LDA predicts that KRb2AsF6 (space group No. 225) (under +2.25% shear between [001] and [110]) (remark: doubtful) has a direction-averaged hole mass m_h (harmonic mean) of 1.832 m_e.
r²SCAN gives Zr2SnBaO6 (space group No. 121) (remark: doubtful) a direction-averaged hole mass m_h (harmonic mean) of 1.177 m_e.
GGA-PBE gives MgCdCl4 (space group No. 82) (remark: doubtful) a direction-averaged hole mass m_h (harmonic mean) of 3.008 m_e.
LDA gives TaLi2SbO6 (space group No. 146) a direction-averaged hole mass m_h (harmonic mean) of 2.107 m_e.
LDA predicts that Hf3SnO8 (space group No. 156) (+1.6% equibiaxial strain in (0001), other strain components zero) has a direction-averaged hole mass m_h (harmonic mean) of 1.691 m_e and a mean in-plane stress (negative in compression) of 2.966 GPa.
GGA-PBEsol gives cesium thallium trichloride (space group No. 225) (uniaxial strain ∥ [110]: +2%, transverse dimensions constant) a direction-averaged hole mass m_h (harmonic mean) of 0.556 m_e, a strain energy of 0.846 meV/atom and a uniaxial stress (tension positive) of 0.499 GPa.
GGA-PBE gives TiZr3O6Se2 (space group No. 6) (under 3 GPa) a direction-averaged hole mass m_h (harmonic mean) of 0.585 m_e.
rev-vdW-DF2 predicts that ScB2N3 (space group No. 38) (in the unit cell of AlB2N3) (remark: doubtful) has a direction-averaged hole mass m_h (harmonic mean) of 1.393 m_e.